Crystal & Method & Remark & Result \\
\hline
an O vacancy holding one H in amorphous In-Ga oxide (In:Ga = 2:1) & r2SCAN & a learned potential made the glass; not checked against measurements & std. dev. of ΔE_r per H over sites, vacancy filled from H2 gas, charge 0 when empty and +1 when filled, Fermi level at the conduction band minimum 0.20 eV; std. dev. of ΔE_r per H over sites, vacancy filled from H2 gas, charge +2 when empty and +1 when filled, Fermi level at the conduction band minimum 0.48 eV \\
two H at a single O vacancy site in amorphous In Zn oxide with In and Zn in the atomic ratio 1:1 & DD-PBE0 & a learned potential made the glass; not checked against measurements & std. dev. of ΔE_r per H over sites, vacancy filled from H2 gas, charge 0 when empty and 0 when filled, Fermi level at the conduction band minimum 0.14 eV; std. dev. of ΔE_r per H over sites, vacancy filled from H2 gas, charge +2 when empty and 0 when filled, Fermi level at the conduction band minimum 0.26 eV \\
two H at a single O vacancy site in amorphous In Ga oxide with In and Ga in the atomic ratio 3:1 & DD-PBE0 & a learned potential made the glass; not checked against measurements & std. dev. of ΔE_r per H over sites, vacancy filled from H2 gas, charge 0 when empty and 0 when filled, Fermi level at the conduction band minimum 0.09 eV; std. dev. of ΔE_r per H over sites, vacancy filled from H2 gas, charge +2 when empty and 0 when filled, Fermi level at the conduction band minimum 0.33 eV \\
hydrogen substituting for oxygen (H_O) in a-InGaZnO4 at a low density of 5.24 g/cm³ & DD-PBE0 & a learned potential made the glass; not checked against measurements & std. dev. of ΔE_r per H over sites, vacancy filled from H2 gas, charge 0 when empty and +1 when filled, Fermi level at the conduction band minimum 0.41 eV; std. dev. of ΔE_r per H over sites, vacancy filled from H2 gas, charge +2 when empty and +1 when filled, Fermi level at the conduction band minimum 0.49 eV \\
V_OH defect (one H inside an O vacancy) in a-In-Ga-Zn-O with In:Ga:Zn = 1:3:6 & DD-PBE0 & a learned potential made the glass; not checked against measurements & std. dev. of ΔE_r per H over sites, vacancy filled from H2 gas, charge 0 when empty and +1 when filled, Fermi level at the conduction band minimum 0.30 eV; std. dev. of ΔE_r per H over sites, vacancy filled from H2 gas, charge +2 when empty and +1 when filled, Fermi level at the conduction band minimum 0.47 eV \\
two H at a single O vacancy site in amorphous In Ga oxide with In and Ga in the atomic ratio 1:2 & HSE06 & a learned potential made the glass; not checked against measurements & std. dev. of ΔE_r per H over sites, vacancy filled from H2 gas, charge 0 when empty and 0 when filled, Fermi level at the conduction band minimum 0.14 eV; std. dev. of ΔE_r per H over sites, vacancy filled from H2 gas, charge +2 when empty and 0 when filled, Fermi level at the conduction band minimum 0.50 eV \\
V_OH defect (one H inside an O vacancy) in a-In-Ga-Zn-O with In:Ga:Zn = 2:1:3 & DD-PBE0 & a learned potential made the glass; not checked against measurements & std. dev. of ΔE_r per H over sites, vacancy filled from H2 gas, charge 0 when empty and +1 when filled, Fermi level at the conduction band minimum 0.46 eV; std. dev. of ΔE_r per H over sites, vacancy filled from H2 gas, charge +2 when empty and +1 when filled, Fermi level at the conduction band minimum 0.44 eV \\
an O vacancy holding two H in amorphous In-Ga-Zn oxide (In:Ga:Zn = 1:1:4) & HSE06 (relaxed in HSE06) & a learned potential made the glass; not checked against measurements & std. dev. of ΔE_r per H over sites, vacancy filled from H2 gas, charge 0 when empty and 0 when filled, Fermi level at the conduction band minimum 0.22 eV; std. dev. of ΔE_r per H over sites, vacancy filled from H2 gas, charge +2 when empty and 0 when filled, Fermi level at the conduction band minimum 0.18 eV \\